Computed values

Within PBE, a (100)-oriented surface of PtNiSi2 (Pmn2_1) (7.0 Å film) is found to have a surface energy γ of 1.6 J/m2.